| Compound | Space group | System | Theory | Result |
|---|---|---|---|---|
| Ca₃CePd₄ | P4/mmm, no. 123 | - | r2SCAN | largest spin moment on one atom 0.660 μB |
| AuPO4 | C2/c | Se substituting for O (site 2 of 2), 6.25% Se | HSE06 | calculated gap between filled and empty levels 2.345 eV |
| Y₅PdTe₄ | I4/m, no. 87 | (110)-oriented surface, 13.4 Å thick film | r2SCAN+SOC | density of states within about 0.2 eV of the Fermi level 0.736 states/eV per atom |
| TiSn₂S₆ | R-3, no. 148 | nanosheet, 1 ML | r2SCAN+D3(BJ) | electron affinity 6.22 eV |